Simulation summary

formula & system & method & remark & E_a from the adsorbed state [eV] & saddle-point energy relative to the isolated reactants [eV] \\
\hline
pristine (100) surface of TiN & reaction AlMe2(OiPr) → AlMe(OiPr)* + Me* (AlMe2(OiPr) = isopropoxodimethylaluminium), cell footprint 1.16 nm² & r2SCAN+rVV10 & this method missed its lab check on barriers & 2.06 & -0.83 \\